We ran r2SCANh on P substituting for S (next to 3 Ba and 3 Pb) in BaPb2S3 (P-3m1) (8.33% P) and found that its computed widest band gap in the vicinity of the Fermi level is 1.635 eV and its computed ε(lowest unoccupied) − ε(highest occupied) is 0.000 eV.
When neutral V_{Hf} in orthorhombic HfTa3C4 (Cmmm) (relative to the pure elements, supercell of 32 atoms) is calculated with HSE06 (remark: doubtful: it includes the strain energy of another functional's geometry), the formation enthalpy is 5.58 eV.
When tetragonal Sc2CuSe4 (I4_1/amd) is calculated with r2SCAN, the unit cell dimension a is 7.692 Å and the lattice constant c is 10.90 Å.
We ran SevenNet-l3i5 (machine-learned potential) on CaGe2O5 (Pbam) and found that its ΔEf is -2.08 eV atom⁻¹.
We ran HISS+SOC on an orthorhombic Al5P2AsSb2(100) slab (Imm2) (film 6.1 angstroms in thickness) (remark: doubtful: it includes the strain energy of another functional's geometry) and found that its surface energy is 0.86 J/m².
When the (001) surface of TlI3 (Pnma) (9.6 Å film) is calculated with HSE12, the computed VBM–CBM gap is 3.02 eV.
We ran r2SCAN on a monoclinic CuHg2InSe4(010) slab (Cm) (film 6.3 angstroms in thickness) and found that its mean NN distance is 2.478 Å, its film thickness t from the outermost nuclear positions is 4.844 Å and its shortest interatomic distance d_min is 2.363 Å.
We ran TM on rhombohedral lead zirconate (PbZrO3) (R-3) and found that its CBM effective mass is 0.95 m_0.